## trigonal CaAgIrF6 [#163]
r²SCAN results
electron DOS mass m_de: 0.61 m0
conduction-band effective DOS at 300 K: 1.2e+19 per cm³
gap to the next-higher conduction band: 0.52 eV
effective mass of holes: 7.8 m0
hole DOS mass m_dh: 13 m0
effective density of states for holes at T = 300 K: 1.2e+21 per cm³

## hexagonal Y7Cu3 [#186]
r²SCAN results
ω_p: 1.36 eV
root-mean-square Fermi velocity: 1.51 ×10⁵ m/s
λ × ρ_0: 44.0 ×10⁻¹⁶ Ω m²
lowest plasma frequency ω_p: 1.26 eV
highest plasma frequency ω_p in any direction: 1.54 eV
resistivity–mean free path product along the best axis: 38.1 ×10⁻¹⁶ Ω m²

## orthorhombic La2Ni2Sn3 [#63]
r²SCAN results
average Bader charge of La: 1.38 e
average Bader charge of Ni: -0.40 e
average Bader charge of Sn: -0.65 e

## rhombohedral Ti2AuC [#166]
r²SCAN results
shear modulus of elasticity: 78.6 GPa
modulus of elasticity in tension: 204 GPa
Poisson ratio: 0.30
ρ: 9.11 g/cm^3
bulk modulus B: 171 GPa
universal anisotropy index A^U: 0.99

## cubic Fr2AgIrF6 [#225]
r²SCAN results
cell volume per atom: 18.2 Å^3/atom

## monoclinic Ag4Br5F2 [#12]
r²SCAN+rVV10 results
average Bader charge of Ag: 0.75 e
average Bader charge of Br: -0.31 e
average Bader charge of F: -0.73 e

## orthorhombic ScNbCo2Bi2 [#31]
r²SCAN shifted to the HSE06 gap results
zero-frequency electronic refractive index: 4.38
high-frequency dielectric constant: 19.2
RI at 589 nm: 6.58
double refraction at long wavelengths: 0.043
birefringence Δn at 589 nm: 0.060
lowest photon energy with direct absorption coefficient α_dir ≥ 1 μm⁻¹: 1.59 eV

## rhombohedral Sr3Pd8Zn [#160]
r²SCAN results
nearest-neighbour Pd–Pd distance: 2.68 angstrom
minimum Pd–Zn interatomic distance: 2.75 angstrom
minimum Sr–Pd interatomic distance: 3.06 angstrom